DFT results

1. trigonal potassium thallium beryllium fluoride KTl3Be2F8 (space group P-3m1): r²SCAN electrons per atom (filled shells, K 3p) 6.0, band centre from the valence band top (filled shells, K 3p) -10.55 eV, electrons per atom (filled shells, Tl 6s) 1.8, band centre from the valence band top (filled shells, Tl 6s) -1.57 eV, electrons per atom (filled shells, Tl 6p) 0.4, band centre from the valence band top (filled shells, Tl 6p) -2.55 eV
2. Ti6ZnSb (space group P-6m2): r²SCAN electrons per atom (filled shells, Sb 5p) 3.8, band centre from the Fermi level (filled shells, Sb 5p) -4.36 eV
3. Ba2GaSnSe5 (space group Cmc21): r2SCAN+rVV10 electrons per atom (filled shells, Ba 5p) 6.0, band centre from the Fermi level (filled shells, Ba 5p) -13.04 eV, electrons per atom (filled shells, Ga 4s) 1.1, band centre from the Fermi level (filled shells, Ga 4s) -7.49 eV, electrons per atom (filled shells, Ga 4p) 1.7, electrons per atom (filled shells, Sn 5s) 1.6
4. tetragonal intermetallic Ca4RhAu (space group P4/mmm): r²SCAN electrons per atom (filled shells, Rh 4d) 9.1, band centre from the Fermi level (filled shells, Rh 4d) -1.68 eV, electrons per atom (filled shells, Au 5d) 9.9, band centre from the Fermi level (filled shells, Au 5d) -4.98 eV
5. tetragonal intermetallic Fe3Rh12Zn (space group P4/mmm): r²SCAN electrons per atom (filled shells, Fe 3d) 6.4, band centre from the Fermi level (filled shells, Fe 3d) -3.68 eV, electrons per atom (filled shells, Rh 4d) 8.3, band centre from the Fermi level (filled shells, Rh 4d) -2.80 eV, electrons per atom (filled shells, Zn 3d) 10, band centre from the Fermi level (filled shells, Zn 3d) -7.10 eV
6. monoclinic C13H14MnNO3 (space group C2): r2SCAN+rVV10 electrons per atom (filled shells, N 2p) 3.1, band centre from the valence band top (filled shells, N 2p) -4.78 eV, electrons per atom (filled shells, H 1s) 0.6, band centre from the valence band top (filled shells, H 1s) -5.81 eV, electrons per atom (filled shells, Mn 3d) 5.8, band centre from the valence band top (filled shells, Mn 3d) -1.19 eV
7. hexagonal intermetallic HoPdSn (space group P-62m): r²SCAN electrons per atom (filled shells, Ho 5d) 2.1, band centre from the Fermi level (filled shells, Ho 5d) -2.50 eV, electrons per atom (filled shells, Pd 4d) 9.3, band centre from the Fermi level (filled shells, Pd 4d) -3.62 eV, electrons per atom (filled shells, Sn 5s) 1.3, band centre from the Fermi level (filled shells, Sn 5s) -7.83 eV
8. tetragonal intermetallic BaPdSn6 (space group P4/mmm): r²SCAN electrons per atom (filled shells, Ba 5p) 6.0, band centre from the Fermi level (filled shells, Ba 5p) -14.53 eV, electrons per atom (filled shells, Pd 4d) 9.3, band centre from the Fermi level (filled shells, Pd 4d) -3.47 eV, electrons per atom (filled shells, Sn 5s) 1.6, band centre from the Fermi level (filled shells, Sn 5s) -6.93 eV
9. tetragonal lithium lead bismuth fluoride LiPbBiF8 (space group I-4): r²SCAN electrons per atom (filled shells, Pb 6s) 0.8, band centre from the valence band top (filled shells, Pb 6s) -6.84 eV, electrons per atom (filled shells, Pb 6p) 0.7, band centre from the valence band top (filled shells, Pb 6p) -3.95 eV, electrons per atom (filled shells, Bi 6s) 1.9, band centre from the valence band top (filled shells, Bi 6s) -6.73 eV
10. FeCl2 (space group C2/m): r2SCAN+U+rVV10 electrons per atom (filled shells, Fe 3d) 6.2, band centre from the valence band top (filled shells, Fe 3d) -3.52 eV, electrons per atom (filled shells, Cl 3p) 5.6, band centre from the valence band top (filled shells, Cl 3p) -2.85 eV
11. rhombohedral Ba2Pt6BP (space group R-3m): r²SCAN electrons per atom (filled shells, P 3p) 3.7, band centre from the Fermi level (filled shells, P 3p) -5.10 eV
12. MgMn2Pt9 (space group P4/mmm): r²SCAN electrons per atom (filled shells, Mn 3d) 5.5, band centre from the Fermi level (filled shells, Mn 3d) -2.91 eV, electrons per atom (filled shells, Pt 5d) 9.0, band centre from the Fermi level (filled shells, Pt 5d) -3.43 eV
13. triclinic C14H15BrO4S (space group P-1): r2SCAN+rVV10 electrons per atom (filled shells, C 2p) 2.8, band centre from the valence band top (filled shells, C 2p) -5.00 eV, electrons per atom (filled shells, H 1s) 0.7, band centre from the valence band top (filled shells, H 1s) -5.27 eV, electrons per atom (filled shells, O 2p) 4.4, band centre from the valence band top (filled shells, O 2p) -4.07 eV
14. tetragonal intermetallic La12Fe3In2 (space group I4/mmm): r²SCAN electrons per atom (filled shells, La 5d) 2.2, band centre from the Fermi level (filled shells, La 5d) -1.33 eV, electrons per atom (filled shells, La 4f) 0.1, band centre from the Fermi level (filled shells, La 4f) -0.99 eV, electrons per atom (filled shells, Fe 3d) 6.6, band centre from the Fermi level (filled shells, Fe 3d) -2.60 eV
15. tetragonal lanthanum rhodium copper germanide La2Rh3CuGe4 (space group P-4m2): r²SCAN electrons per atom (filled shells, La 5d) 2.1, band centre from the Fermi level (filled shells, La 5d) -2.62 eV, electrons per atom (filled shells, La 4f) 0.2, band centre from the Fermi level (filled shells, La 4f) -1.83 eV, electrons per atom (filled shells, Rh 4d) 8.4, band centre from the Fermi level (filled shells, Rh 4d) -2.63 eV
16. orthorhombic titanium iron boride TiFe2B4 (space group Immm): r²SCAN electrons per atom (filled shells, Ti 3d) 2.9, band centre from the Fermi level (filled shells, Ti 3d) -3.48 eV, electrons per atom (filled shells, Fe 3d) 6.7, band centre from the Fermi level (filled shells, Fe 3d) -3.32 eV, electrons per atom (filled shells, B 2p) 2.7, band centre from the Fermi level (filled shells, B 2p) -5.43 eV
17. orthorhombic Sm2CuAs3O (space group Pnma): r²SCAN electrons per atom (filled shells, Sm 5d) 1.8, band centre from the Fermi level (filled shells, Sm 5d) -3.61 eV, electrons per atom (filled shells, Cu 3d) 9.7, band centre from the Fermi level (filled shells, Cu 3d) -3.06 eV, electrons per atom (filled shells, As 4s) 1.6, band centre from the Fermi level (filled shells, As 4s) -11.12 eV
18. monoclinic dicobalt phosphide (Co2P) (space group Pm): r²SCAN electrons per atom (filled shells, Co 3d) 7.9, band centre from the Fermi level (filled shells, Co 3d) -2.25 eV, electrons per atom (filled shells, P 3p) 3.7, band centre from the Fermi level (filled shells, P 3p) -5.76 eV
19. monoclinic C4H6O3 (space group P21/c): r2SCAN+rVV10 electrons per atom (filled shells, C 2p) 2.6, band centre from the valence band top (filled shells, C 2p) -4.34 eV, electrons per atom (filled shells, H 1s) 0.6, band centre from the valence band top (filled shells, H 1s) -5.80 eV, electrons per atom (filled shells, O 2p) 4.7, band centre from the valence band top (filled shells, O 2p) -3.71 eV
20. monoclinic ZnSnP4O12 (space group C2/c): r²SCAN electrons per atom (filled shells, P 3p) 1.1, band centre from the valence band top (filled shells, P 3p) -6.89 eV, electrons per atom (filled shells, O 2p) 4.9, band centre from the valence band top (filled shells, O 2p) -4.29 eV
21. Co5Ni5Pt2 (space group C2/m): r²SCAN electrons per atom (filled shells, Co 3d) 7.7, band centre from the Fermi level (filled shells, Co 3d) -2.95 eV, electrons per atom (filled shells, Ni 3d) 8.8, band centre from the Fermi level (filled shells, Ni 3d) -2.24 eV, electrons per atom (filled shells, Pt 5d) 9.0, band centre from the Fermi level (filled shells, Pt 5d) -4.08 eV
22. monoclinic C5H5N3O (space group P21/c): r2SCAN+rVV10 electrons per atom (filled shells, C 2p) 2.5, band centre from the valence band top (filled shells, C 2p) -5.31 eV, electrons per atom (filled shells, H 1s) 0.6, band centre from the valence band top (filled shells, H 1s) -6.40 eV, electrons per atom (filled shells, O 2p) 4.7, band centre from the valence band top (filled shells, O 2p) -2.62 eV
23. cubic intermetallic HfZr6Zn (space group Pm-3): r²SCAN electrons per atom (filled shells, Hf 5d) 3.0, band centre from the Fermi level (filled shells, Hf 5d) -1.21 eV, electrons per atom (filled shells, Zr 4d) 3.2, band centre from the Fermi level (filled shells, Zr 4d) -1.19 eV, electrons per atom (filled shells, Zn 3d) 9.9, band centre from the Fermi level (filled shells, Zn 3d) -6.78 eV
24. trigonal intermetallic Y7Rh6Sn23 (space group P-3m1): r²SCAN electrons per atom (filled shells, Y 4d) 2.2, band centre from the Fermi level (filled shells, Y 4d) -2.65 eV, electrons per atom (filled shells, Rh 4d) 8.4, band centre from the Fermi level (filled shells, Rh 4d) -3.04 eV, electrons per atom (filled shells, Sn 5s) 1.4, band centre from the Fermi level (filled shells, Sn 5s) -7.50 eV